First-principles data

r²SCAN+rVV10 run on double perovskite Sr2CoNbO6 [Fm-3m, no. 225] finished: E_f = -2.84 eV atom⁻¹
r²SCAN run on cubic perovskite PbMoO3 [Pm-3m] finished: E_f = -1.71 eV atom⁻¹
r²SCAN run on Ba2 Hf2 O9 Sn1 Sr1 [P-3m1, no. 164] finished: E_f = -3.26 eV atom⁻¹
r²SCAN run on FeTe2 [Pa-3] finished: E_f = -0.04 eV atom⁻¹ [measured: FeTe2 (ε, Pnnm): formation enthalpy -17.3 kcal/mol (298 K)]
r²SCAN run on barium hexafluorohafnate (BaHfF6) [Fm-3m, no. 225] finished: E_f = -4.14 eV atom⁻¹
PBE run on manganese ditelluride (MnTe2) [Pa-3, no. 205] finished: E_f = -0.10 eV atom⁻¹ [measured: formation enthalpy -123.4 kJ/mol (cubic, 298 K)]
r²SCAN+rVV10 run on ordered RbI1.5Br1.5 [P21/m, no. 11] finished: E_f = -1.05 eV atom⁻¹
PBE run on Br6 Cs2 Re1 [Fm-3m, no. 225] finished: E_f = -1.06 eV atom⁻¹
r²SCAN run on Na3 O3 Pb1 Rb1 [P21, no. 4] finished: E_f = -1.34 eV atom⁻¹
r²SCAN+U+rVV10 run on I2 Mn2 O1 [I4/mmm, no. 139] finished: E_f = -1.19 eV atom⁻¹
r²SCAN+rVV10 run on Ba2RhTaSe6 [P-3m1] finished: E_f = -1.41 eV atom⁻¹
r²SCAN run on Hf1 Ir1 Pt2 [R-3m, no. 166] finished: E_f = -1.00 eV atom⁻¹
PBE run on Hf4 Os7 Si6 [Im-3m, no. 229] finished: E_f = -0.65 eV atom⁻¹
r²SCAN+U run on Fe2 O6 U1 [P-31m, no. 162] finished: E_f = -2.31 eV atom⁻¹
r²SCAN run on Hf1 Mg1 O2 [P63/mmc, no. 194] finished: E_f = -2.73 eV atom⁻¹
r²SCAN run on Fe2 Na1 O5 Pr1 [P212121, no. 19] finished: E_f = -2.24 eV atom⁻¹
r²SCAN run on GdSc2B6 [P6/mmm] finished: E_f = -0.77 eV atom⁻¹
PBE+U run on Cr1 Mn1 O5 V1 [C2/c, no. 15] finished: E_f = -2.31 eV atom⁻¹
r²SCAN run on Au4 Pd3 Tb1 [P-42m, no. 111] finished: E_f = -0.46 eV atom⁻¹
r²SCAN run on Au1 Cl4 Pd1 Rb1 [Pnma, no. 62] finished: E_f = -1.02 eV atom⁻¹
r²SCAN run on ThRhGe [P-6m2] finished: E_f = -0.97 eV atom⁻¹
r²SCAN+rVV10 run on Ag3Au5Se2S2 [P2/m] finished: E_f = -0.07 eV atom⁻¹
r²SCAN+rVV10 run on Cs6 Fe4 O7 Te2 [P-3m1, no. 164] finished: E_f = -1.58 eV atom⁻¹
PBE run on Ba2InTaO6 [Fm-3m] finished: E_f = -2.67 eV atom⁻¹